HSE06@PBE predicts that K2SbNbO6 [Pm] has a calculated width of the largest electronic gap close to EF of 2.326 eV and a calculated highest occupied to lowest unoccupied eigenvalue gap of 2.326 eV. r2SCAN meta-GGA gives Zr3N2 [C2/m] a cell parameter a of 5.654 Å, a cell length b of 3.265 Å, a cell parameter along the c axis of 8.113 Å, a volumetric mass density of 6.878 g/cc, an average nearest-neighbor distance of 2.296 Å and a mean bond length at the Zr site for 3-fold coordination of 2.301 Å. DFT-LDA gives Ga3AsSb2 [P3m1] (remark: doubtful) a DOS within ~0.2 eV of EF of 0.036 states/eV per atom. DFT (PBE) predicts that the orthorhombic ScGe (010) surface [Cmcm] (15.2 Å thin film) has an average nearest-neighbor distance of 2.732 Å, a slab thickness d between the centres of the outermost atoms of 12.62 Å and a shortest interatomic contact of 2.628 Å. In the lab, ZnTe (cubic, F-43m) shows an electron affinity of 3.53 eV (298 K). DFT (PBEsol) gives the (110) surface of ZnTe [F-43m] (8.6 Å film) a conduction band minimum below the vacuum level of 3.32 eV. DFT (PBE) gives a Fe_Mn center in a sheet of MnGa2S4 (1 out of 4) (remark: doubtful) a workfunction of 5.66 eV. DFT (PBEsol) predicts that L12 AlCu3 [Pm-3m] has a volumetric mass density of 7.461 g/cc, an average nearest-neighbor distance of 2.578 Å, a cell parameter a of 3.645 Å, a mean bond length at the Cu site for 12-fold coordination of 2.578 Å and a mean bond length at the Al site for 12-fold coordination of 2.578 Å. HSE06 hybrid DFT predicts that Sb substituting for Pb in a sheet of PbBr2 (6.25% Sb) has a VBM depth below vacuum of 4.69 eV. DFT (PBE) gives the (100) surface of Ir2B3 [C2/m] (20.9 Å film) a surface energy σ of 1.26 J/m². HSE06@PBE predicts that a 2D sheet of rhombohedral Bi2Te2Se [R-3m] (thickness of 3 layers) has a conduction band minimum below the vacuum level of 4.52 eV. DFT (PBEsol) predicts that a neutral O vacancy (4-fold site) in YNbO4 [P2/c] (24-atom cell) has a largest displacement of a host atom of 0.097 Å. DFT (PBE) predicts that monoclinic Hf4AgZnGa6 [C2/m] has a DOS within ~0.4 eV of EF of 0.496 states/eV per atom. HSE06@PBE predicts that a sheet of HfSn3Se8 [P-3m1] (3 layers) has a conduction band minimum below the vacuum level of 5.59 eV. DFT-LDA gives the rhombohedral MgSnSTe (11-20) surface [R3m] (18.3 Å thin film) a VBM depth below vacuum of 4.42 eV. DFT-LDA predicts that a neutral Ga vacancy in Nb3Ga2 [P4/mbm] (30-atom cell) has a DOS within ~0.4 eV of EF of 0.569 states/eV per atom. DFT (PBE) predicts that the tetragonal Hf2Pd (110) surface [I4/mmm] (6.9 Å thin film) has a calculated Eg of 0.00 eV.